Compound	Space group	measured	Functional	Remark	Result
MgV4O10	P21/m	-	r²SCAN	-	site magnetic moment (max.) 0.49 Bohr magnetons; saturation magnetisation μ_0M_s 0.00 T; energy of the lowest non-ferromagnetic order relative to the ferromagnetic state -14 meV per magnetic atom
Fe3TiO6	P1	-	r2SCAN+U	the magnetic order is undecided	site magnetic moment (max.) 3.88 Bohr magnetons; saturation magnetisation μ_0M_s 0.00 T; energy of the lowest non-ferromagnetic order relative to the ferromagnetic state -166 meV per magnetic atom
FeMnAs	No. 189	FeMnAs (P4/nmm): ordered moment 3.6 μB (for Mn, neutron diffraction)	r²SCAN	-	site magnetic moment (max.) 3.74 Bohr magnetons; saturation magnetisation μ_0M_s 0.00 T; modulus of the electron spin polarization P(EF) 0.00 %; energy of the lowest non-ferromagnetic order relative to the ferromagnetic state -5 meV per magnetic atom
TcV₈Zr₃Ca₄O₃₂	No. 42	-	r²SCAN	the magnetic order is undecided	site magnetic moment (max.) 1.71 Bohr magnetons; saturation magnetisation μ_0M_s 0.06 T; energy of the lowest non-ferromagnetic order relative to the ferromagnetic state 0.0 meV per magnetic atom
GaNi₂Ba₂	No. 164	-	r2SCAN+rVV10	the magnetic order is undecided	site magnetic moment (max.) 0.04 Bohr magnetons; saturation magnetisation μ_0M_s 0.05 T; modulus of the electron spin polarization P(EF) 4 %
Mn6Fe7	R-3m	-	r²SCAN	-	site magnetic moment (max.) 3.82 Bohr magnetons; saturation magnetisation μ_0M_s 0.00 T; modulus of the electron spin polarization P(EF) 0.00 %
SnGaCo₂	No. 225	-	r²SCAN	-	site magnetic moment (max.) 0.89 Bohr magnetons; saturation magnetisation μ_0M_s 0.33 T; modulus of the electron spin polarization P(EF) 19 %; energy of the lowest non-ferromagnetic order relative to the ferromagnetic state 57 meV per magnetic atom
V₈MnCa₇O₁₆	No. 5	-	HSE06	-	site magnetic moment (max.) 4.25 Bohr magnetons; saturation magnetisation μ_0M_s 0.16 T; energy of the lowest non-ferromagnetic order relative to the ferromagnetic state -140 meV per magnetic atom
TiCd₃Hg₈Te₁₂	No. 1	-	r2SCAN+rVV10	-	site magnetic moment (max.) 1.44 Bohr magnetons; saturation magnetisation μ_0M_s 0.00 T; energy of the lowest non-ferromagnetic order relative to the ferromagnetic state -6 meV per magnetic atom
Pt₂CoFe	No. 123	-	r²SCAN	-	site magnetic moment (max.) 3.28 Bohr magnetons; saturation magnetisation μ_0M_s 1.28 T; modulus of the electron spin polarization P(EF) 56 %
Cd₁₁TcAs₂₄	No. 21	-	r2SCAN+rVV10	the magnetic order is undecided	site magnetic moment (max.) 2.08 Bohr magnetons; saturation magnetisation μ_0M_s 0.04 T; energy of the lowest non-ferromagnetic order relative to the ferromagnetic state 0.0 meV per magnetic atom
MnCs₂Cl₄F₂	No. 139	-	r2SCAN+U+rVV10	-	site magnetic moment (max.) 2.68 Bohr magnetons; saturation magnetisation μ_0M_s 0.00 T; energy of the lowest non-ferromagnetic order relative to the ferromagnetic state -3 meV per magnetic atom